DFT results

reaction Me-amd* → CH3NC(CH3)NCH2* + H* on Al/Ir-terminated IrAl(110), Me-amd: N,N'-dimethylacetamidinate | harmonic transition-state theory on optB88-vdW//rev-vdW-DF2 (remark: the same calculation in rev-vdW-DF2 missed its lab check on barriers) | lg(k_fwd/s⁻¹) at 200 °C 6.8 | lg(k_fwd/s⁻¹) at 300 °C 7.9 | lg(k_fwd/s⁻¹) at 400 °C 8.6 | log10 of the backward rate constant in site⁻¹ s⁻¹ at 300 °C and unit coverages 2.7